First-principles data

Calculations on AgSr$_{2}$Si [R3m] with r2SCAN+rVV10 yield a colour parameter L* of 70, a CIELAB a* of -1, a CIELAB yellow-blue coordinate b* of 0.00 and a CIE 1976 a,b chroma of 1.

With r2SCAN+rVV10, we obtain for In3Se2S2 [C2/m] a colour parameter L* of 52, a CIELAB a* of -3, a CIELAB yellow-blue coordinate b* of -12 and a CIE 1976 a,b chroma of 12.

Calculations on Ir$_{3}$Tm$_{5}$ [P6$_{3}$/mcm] with r2SCAN yield a colour parameter L* of 78, a CIELAB a* of 6, a CIELAB yellow-blue coordinate b* of 1 and a CIE 1976 a,b chroma of 7.

Calculations on Al$_{3}$RhLa$_{3}$Si$_{2}$ [P$\bar{6}$2m] with r2SCAN yield a colour parameter L* of 78, a CIELAB a* of -2, a CIELAB yellow-blue coordinate b* of 2 and a CIE 1976 a,b chroma of 2.

With r2SCAN, we obtain for NiZr$_{3}$S [Pnma] a colour parameter L* of 77, a CIELAB a* of 1, a CIELAB yellow-blue coordinate b* of 2 and a CIE 1976 a,b chroma of 2.

Calculations on Al$_{5}$Cu$_{4}$Pd [P4/mmm] with r2SCAN yield a colour parameter L* of 87, a CIELAB a* of -2, a CIELAB yellow-blue coordinate b* of 2 and a CIE 1976 a,b chroma of 3.

Calculations on Hf8CN4 [R-3m] with r2SCAN yield a colour parameter L* of 77, a CIELAB a* of 2, a CIELAB yellow-blue coordinate b* of 2 and a CIE 1976 a,b chroma of 3.

With r2SCAN, we obtain for MnRuRhZn [F-43m] a colour parameter L* of 80, a CIELAB a* of 2, a CIELAB yellow-blue coordinate b* of 1 and a CIE 1976 a,b chroma of 2.

With r2SCAN+rVV10, we obtain for In$_{2}$MgAgTe$_{4}$ [Fmm2] a colour parameter L* of 58, a CIELAB a* of 1, a CIELAB yellow-blue coordinate b* of -2 and a CIE 1976 a,b chroma of 2.

Calculations on Ni$_{6}$Ca$_{2}$SiP [R$\bar{3}$m] with r2SCAN yield a colour parameter L* of 81, a CIELAB a* of -1, a CIELAB yellow-blue coordinate b* of 5 and a CIE 1976 a,b chroma of 5.

Calculations on Mo$_{8}$Nb$_{2}$Hf [C2/m] with r2SCAN yield a colour parameter L* of 82, a CIELAB a* of -1, a CIELAB yellow-blue coordinate b* of 1 and a CIE 1976 a,b chroma of 1.

Calculations on IrTa$_{2}$Se$_{6}$ [C2/m] with r2SCAN+rVV10 yield a colour parameter L* of 65, a CIELAB a* of 0.00, a CIELAB yellow-blue coordinate b* of -4 and a CIE 1976 a,b chroma of 4.

Calculations on Al$_{8}$Rh$_{4}$Y [I4/mmm] with r2SCAN yield a colour parameter L* of 78, a CIELAB a* of 3, a CIELAB yellow-blue coordinate b* of 13 and a CIE 1976 a,b chroma of 13.

With r2SCAN, we obtain for Ga$_{2}$In [Imma] a colour parameter L* of 94, a CIELAB a* of 0.00, a CIELAB yellow-blue coordinate b* of 0.00 and a CIE 1976 a,b chroma of 0.00.

With r2SCAN, we obtain for Sn$_{2}$PdBa [Cmcm] a colour parameter L* of 73, a CIELAB a* of 2, a CIELAB yellow-blue coordinate b* of 5 and a CIE 1976 a,b chroma of 5.

With r2SCAN, we obtain for B2 CdY a colour parameter L* of 75, a CIELAB a* of -1, a CIELAB yellow-blue coordinate b* of 2 and a CIE 1976 a,b chroma of 3.